Calculations on the reaction Al* + 3 F* + 2 Hhfac(g) → Al vacancy + AlF(hfac)2(g) + 2 HF(g) at a top Al atom (originally bonded to 3 O and 3 F) on fluorinated α-Al₂O₃(0001) with 15.3×10¹⁴ F/cm² (periodic surface cell, 1.37 nm² in area) with ωB97M-V//r2SCAN+rVV10 (remark: r2SCAN+rVV10 missed its lab check on which materials etch) yield an overall reaction energy per removed atom of 3.59 eV.

With rev-vdW-DF2//r2SCAN+rVV10, we obtain for the reaction Hf* + 4 F* + 2 HCOOH(g) → Hf vacancy + HfF2(HCOO)2(g) + 2 HF(g) at a top Hf atom (originally bonded to 6 F) on HfF4(100) (1.52 nm² cell) (remark: r2SCAN+rVV10 missed its lab check on which materials etch) an overall reaction energy per removed atom of 3.14 eV.

With RPBE//r2SCAN+rVV10, we obtain for the reaction Al* + 3 F* + C2H6(g) → Al vacancy + AlF2(C2H5)(g) + HF(g) at a top Al atom (originally bonded to 5 F) on amorphous AlF3 (1.39 nm² cell) (remark: r2SCAN+rVV10 missed its lab check on which materials etch; one site of one small amorphous model) an overall reaction energy per removed atom of 4.17 eV.

Calculations on the reaction Hf* + 4 F* + 3 Si(CH3)3(OCH3)(g) → Hf vacancy + HfF(OCH3)3(g) + 3 SiF(CH3)3(g) at a top Hf atom (originally bonded to 5 F and 1 O) on amorphous HfO₂ with 6.7 F/nm² (periodic surface cell, 1.19 nm² in area) with ωB97M-V//r2SCAN+rVV10 (remark: r2SCAN+rVV10 missed its lab check on which materials etch; one patch of a glass that a learned potential made; the surface is metastable, as it has a lower form) yield an overall reaction energy per removed atom of 4.18 eV.

Calculations on the etch reaction ZrF4(s) + THF(g) → ZrF4(THF)(g) of bulk ZrF4 (space group C2/c) with rev-vdW-DF2//r2SCAN+rVV10 (remark: only r2SCAN+rVV10 has a lab check's verdict) yield an overall reaction energy per removed atom of 1.00 eV.